formula; symmetry; system; method; remark; result; experiment
cubic Li6ZnCl8; Fm-3m, #225; neutral interstitial Cu atom (Cu_i), 30 atoms per supercell, pure elements as reference; DFT-PBEsol; -; formation energy 2.74 eV; -
TiRhCoAl; P4mm; (110) surface, 6.4 Å film; DFT-PBE; doubtful: it includes the strain energy of another functional's geometry; γ_surf 1.72 J/m^2; -
hexagonal potassium arsenide (K3As); P6_3/mmc, #194; -; DFT-PBEsol; -; "cell length a 5.753 Å; lattice parameter c 10.18 Å"; a = 5.782, c = 10.222 Å (Na3As type)
rock salt indium(III) arsenide; -; (001) surface, film 16.9 angstroms in thickness; PW91; -; D(E) averaged from about 0.2 eV below to about 0.2 eV above E_F 0.639 states/eV per atom; -